the reaction O2* → 2 O* on Ru/Si-terminated CsCl-type RuSi(110) was studied in harmonic transition-state theory on rev-vdW-DF2 (remark: this method missed its lab check on barriers; it probably has a faster way to split; no saddle was found on the path), where its log10(kf/s⁻¹) at 200 °C equals 13.0, its log10(kf/s⁻¹) at 300 °C equals 13.1, its log10(kf/s⁻¹) at 400 °C equals 13.1, its log10 kb (s⁻¹ per site, unit coverages) at 300 °C equals -18.8 and its log₁₀ of the surface reaction probability per collision from the gas phase at 300 °C equals 0.0.

Within HSE06-D3(BJ)//r2SCAN+rVV10, the reaction PH3(g) → PH2* + H* (dissociative adsorption) at the two atoms of one dimer (bare Si and bare Si) on adsorbate-free Si(001)-(2×1) with one Sb atom immediately below the reaction site (periodic surface cell, 2.36 nm²) (remark: not checked against measurements; its electronic state is in doubt) is found to have a reactant adsorption energy (negative if bound) of -1.49 eV and an E_rxn (product vs. separated reactants) of -2.29 eV.

Within HISS, oxygen interstitial defect in a-Ga-Zn-O, Ga/Zn = 1/1 (at a site where it rests at charge 0 as a peroxide ion, with O bonded to Zn at 2.10 Å, Ga at 2.25 Å, Ga at 2.27 Å, Zn at 2.34 Å, and O bonded to Zn at 1.98 Å, Zn at 2.06 Å, Zn at 2.06 Å) (remark: a learned potential made the glass; not checked against measurements, and a related check on crystals missed; one site in one model) is found to have a (0/−2) CTL below the CBM of 2.01 eV and a (0/−2) CTL above the VBM of 1.90 eV.

An aluminum-for-nickel substitution in Ni2Si (dinickel silicide) [Pnma] (Ni site, Wyckoff 4c, nearest neighbor Si, dNN = 2.29 Å) was studied in DFT-r2SCAN (remark: not checked against measurements), where its relative formation energy of Al (most stable site = 0) under extreme Ni-rich conditions, at which a native defect forms at no energy cost equals 2.82 eV, its relative formation energy of Al (most stable site = 0) under extreme Si-rich conditions, at which a native defect forms at no energy cost equals 0.36 eV and its defect formation energy relative to the lowest-energy Al site, with chemical potentials halfway between their extremes equals 1.15 eV.

A Zn atom (bonded to 4 O; 3.48 Å from the defect) at interstitial H (charge -1; as H on metal; nearest metals Ga at 1.8 Å, In at 2.0 Å, Ga at 2.9 Å, In at 2.9 Å and In at 3.0 Å) in amorphous-phase InGaZnO4 was studied in LAK on r2SCAN geometries (remark: such values missed their lab check; a learned potential made the glass; usually not the lowest form at this charge), where its ⁶⁷Zn C_Q equals -25.8 MHz.

oxygen interstitial defect in a-In-Zn-O, In/Zn = 1/5 (at a site where it rests at charge 0 as a peroxide ion, with O bonded to In at 2.13 Å, In at 2.44 Å, and O bonded to Zn at 1.97 Å, Zn at 2.07 Å, In at 2.22 Å) was studied in DFT-HSE06 (remark: a learned potential made the glass; not checked against measurements, and a related check on crystals missed; the RPA puts such levels lower in energy; one site in one model), where its (0/−2) CTL below the CBM equals 0.98 eV.

Within r2SCAN+rVV10, one Cl atom on free-standing monolayer h-BN with a divacancy (at its landing site) (remark: bonds of the sheet break open) is found to have a calculated zone-center energy gap in a periodic sheet of 70 atoms of 1.85 eV.

Within r2SCAN+rVV10, a periodic stack of TiO2 and SiO2 (100) layers sharing one rutile lattice (1 and 1 cation planes in turn, stress-free, space group Cmmm, the ideal rutile cell's axes) (remark: not checked against measurements) is found to have a cell parameter a of 4.413 Å, a unit-cell edge length b of 4.413 Å, a lattice parameter c of 2.787 Å, a V/Z of 27.13 Å³ and a maximum absolute deviation of the lattice angles α, β, γ from 90° of 0.6 degrees.

Within rev-vdW-DF2 on r2SCAN+rVV10 geometries, one CO molecule in hydrogenated amorphous silicon carbide (a-SiC:H, 42 at.% H, Si40C44H60 cell) (lowest-energy site in one cell, centered 2.28 Å from the nearest atom of the pristine glass, shortest contact C–H 2.24 Å) (remark: not checked against measurements; the glass is a bond-switching model; for the intact gas, which may also react with the glass) is found to have an insertion energy (from the gas phase, negative when bound) of 0.03 eV.

Within rev-vdW-DF2, splitting of chemisorbed Al(CH3)Cl2 into adsorbed Al(CH3)Cl and a chlorine adatom on Al-terminated RuAl(100) (remark: this method puts whole depositions too far uphill) is found to have a ΔE of reaction with adsorbates at infinite separation of 0.48 eV.

The reaction Si2H6 → SiH2(SiH3)* + H* (opening one of the surface's Si-O bonds) on dried amorphous SiO2, with strained, exposed Si and 1.4 free OH per nm² (1.45 nm² cell, gas at 10 Pa) was studied in transition-state theory on optB88-vdW//r2SCAN+rVV10 (remark: r2SCAN+rVV10 missed its lab check on sticking probabilities; a lower, reacted state exists; one patch of a glass that a learned potential made; the product can fall back, so it assumes a further step that takes 1 s; the slab has a lower form), where its log10 of the net rate per site in s⁻¹ at 150 °C, ignoring competing reactions equals 0.7, its log10 of the net rate per site in s⁻¹ at 250 °C, ignoring competing reactions equals 0.5, its log10 of the net rate per site in s⁻¹ at 350 °C, ignoring competing reactions equals 0.0 and its log10 of the net rate per site in s⁻¹ at 450 °C, ignoring competing reactions equals -1.5.

an extra K atom in amorphous InGaZnO4 (Fermi level at mid-gap) was studied in DD-PBE0 on r2SCAN geometries (remark: not checked against measurements; a learned potential made the glass), where its equilibrium charge state equals 1 e.

Within DFT-r2SCAN, lutetium-doped AlN, hexagonal BN-like polymorph with planarity enforced, 16.7% cation-site doping (epitaxially strained to the (0001) plane of the wurtzite phase at 0% biaxial strain, single Al40Lu8N48 SQS) (remark: not checked against measurements) is found to have a unit-cell parameter a of 3.211 Å and a lattice constant c of 4.585 Å.

Within r2SCAN-D4/SMD//B3LYP-D4, the aqueous cleavage of the Si-Si bond of SiH2-SiH2 in the ring SiH2(SiH2)3 (a cluster model of amorphous silicon) by HF2⁻ (3 further explicit waters, etchant at 1 mol/L, associative path) (remark: this method missed its lab check; no saddle was found, so a constrained structure stands in for it) is found to have a free-energy change from the separated reactants to the third transition state at 25 °C (formation of the Si-F bond and transfer of 2 H) of 39.5 kJ mol⁻¹.

Within HSE06 ΔSCF on r2SCAN+rVV10 geometries, a Ru atom (in C7H9Ru; bonded to 5 C, and to 3 O of the surface) of the adsorbed product of the step O-H* + Ru(EtCp)2 → O-Ru(EtCp)* + EtCpH on hydroxyl-terminated α-Al2O3(0001) at a bridging OH coverage of 15.3 nm⁻² (surface coverage 0.73 nm⁻²) (remark: its lab check passed, but had no case like this; its calibration, in a metal, may not carry over; the product may have lower forms; less sure for a transition metal in a compound) is found to have a Ru 3d5/2 binding energy (referenced to the vacuum level of the adsorbate-free surface, calibrated to one measured line) of 284.45 eV.

A phosphorus-for-silicon substitution complexed with a carbon monovacancy in 4H-carborundum (4H polytype, charge +2, spin 1/2, on the quasi-cubic site of C and the quasi-cubic site of Si, about C3v symmetry, nucleus: C with 1 P at 1.81 Å and 3 Si at 1.91 to 1.93 Å, 1.81 Å from the atom with the most spin, mean of 3 alike) was studied in PBEsol on HSE06 geometries, where its isotropic ¹³C hyperfine coupling constant equals 20.4 MHz, its dipolar ¹³C hyperfine coupling constant T (A∥ = a_iso + 2T) equals 5.05 MHz and its Voronoi spin population of the atom equals 0.051 electrons.

the gas-phase reaction cyclo[C(CH3)(SiI3)CHCHCHCH] → cyclo[C(CH2)CHCHCHCH] + SiHI3 was studied in r2SCAN+rVV10//PBE0-D3(BJ) (remark: not checked against measurements), where its reaction enthalpy ΔrH at T = 298 K equals 136.3 kJ mol⁻¹.

the aqueous hydrolysis of the silicon model compound SiH(OH)2-SiH3 at the Si-Si bond (in neat water with 3 additional explicit waters, direct route without adduct formation) was studied in DLPNO-CCSD(T)/CBS//B3LYP-D4 plus ωB97M-V/SMD solvation (remark: this method missed its lab check; in ωB97M-V/SMD it lies below a neighboring minimum, so is no barrier from that side), where its TS2 free energy vs. free reactants (2 H transfers, 25 °C) equals 79.8 kJ mol⁻¹.

Within r2SCAN+rVV10//rev-vdW-DF2, NH2CH2CH2NH* → NH2CH2CH2N* + H* on Al/Ni-terminated NiAl(110) (remark: not checked against measurements) is found to have a ΔE of reaction with adsorbates at infinite separation of -0.33 eV.

Within optB88-vdW//rev-vdW-DF2, the reaction CH3C* → CH2C* + H* on Si-terminated NbSi2(10-12) (remark: the same calculation in rev-vdW-DF2 missed its lab check; the barrier may be too low, as DFT didn't follow the whole path) is found to have a forward activation barrier from the adsorbed reactant of 0.88 eV.

Within r2SCAN-D4//ωB97X-D3(BJ), the gas-phase dissociative electron attachment e⁻ + Zr(OEt)3 → Zr(OEt)2⁻ + OEt (remark: not checked against measurements; a structure keeps a stray imaginary mode) is found to have a thermodynamic threshold energy at 0 K of 4.49 eV.

the gas-phase reaction SnH3(OiPr) → SnH4 + Me2CO was studied in transition-state theory on PBE0-D3(BJ) (remark: not checked against measurements), where its log10 of the high-pressure-limit rate constant in s⁻¹ at 200 °C equals -9.1, its log10 of the high-pressure-limit rate constant in s⁻¹ at 300 °C equals -5.2 and its log10 of the high-pressure-limit rate constant in s⁻¹ at 400 °C equals -2.5.

Within r2SCAN-D4/SMD//B3LYP-D4, the aqueous cleavage of the Si-O bond of Si(OH)3-OSiH3 (a cluster model of SiO2) by HF2⁻ (1 further explicit water, etchant at 1 mol/L, associative path) (remark: this method missed its lab check; with so few waters the separated reactants lie too high, so the etchant seems too reactive) is found to have a free energy of the pre-reaction complex with respect to the isolated reactants at 25 °C of -2.2 kJ mol⁻¹, a relative Gibbs energy of TS1 (Si-F formation, 25 °C, separated reactants taken as zero) of 35.3 kJ mol⁻¹, a Gibbs free energy change for forming the intermediate adduct from the separated reactants at 25 °C of 17.2 kJ mol⁻¹, a Gibbs free energy of TS2 (Si–O bond cleavage with H transfer) relative to the separated reactants at 25 °C of 33.9 kJ mol⁻¹ and a ΔG of the product complex vs. separated reactants (25 °C) of -1.8 kJ mol⁻¹.

Within DFT-PBEsol, polar orthorhombic (Pca21) Hf0.5Zr0.5O2 with Ti on 12.5% of the cation sites (0 GPa, Hf14Zr14Ti4O64 quasirandom supercell, single configuration) is found to have a tr(ε^S)/3 (static, relative) of 29.2, a static k value along the long a-axis at fixed strain of 24.6, a b-axis static k value at fixed strain of 32.2 and an εcc(0) at fixed strain, c being the polar axis of 30.7.